{"compound": "2H-WSe2", "system": "Si-for-Se substitution (Si_{Se})", "method": "DD-RSH-CAM", "distance from the Si atom to its nearest neighbour, W (charge 0) [Å]": 2.40, "displacement of the Si atom from the lattice site (charge 0) [Å]": 0.28, "distance from the Si atom to its nearest neighbour, W (charge -1) [Å]": 2.46, "displacement of the Si atom from the lattice site (charge -1) [Å]": 0.07}